According to GGA-PBEsol, diffusion of the pair of substitutional W and a vacancy on Al sites along the Σ5 (210)[001] symmetric tilt grain boundary in L12 Al3Sc (remark: not checked against measurements) has a segregation energy from the same defect in bulk Al3Sc (negative if bound) of -1.32 eV.
At the r²SCAN level, diffusion of the Sc vacancy along the coincidence interface of Al3Sc(111) with N-terminated wurtzite AlN(000-1) (4:13 coincidence cell, rotation angle 13.9°, AlN strained by 3.2% and 3.2%) (remark: this method missed its lab check; an idealized interface) shows a segregation energy from the same defect in bulk Al3Sc (negative if bound) of -0.82 eV.